Calculations on an In atom (with a share of the trapped electrons; neighbours O at 2.02, 2.20 and 2.24 Å; nearest metal In at 2.77 Å; 2.14 Å from the defect) at an O vacancy holding one H (charge -1; as H on metal; the missing O was bonded to 2 In and 1 Zn; nearest metals In at 2.1 Å, In at 2.1 Å, Zn at 2.2 Å, Zn at 2.7 Å and Zn at 3.6 Å) in low-density amorphous InGaZnO4 (4.75 g/cm³) with r2SCAN meta-GGA (remark: not checked against measurements; a learned potential made the glass; metals trap two of the electrons, and in HSE06 such forms are almost never as stable as charge +1; without the cell's charged background, about 0.2 eV higher per unit of positive charge; with the core hole its sign may differ) yield a ΔEB(In 1s, initial state) with respect to the pristine-film In average of 0.46 eV and an initial-state ΔBE(In 1s) vs. the same atom without the defect of 0.36 eV.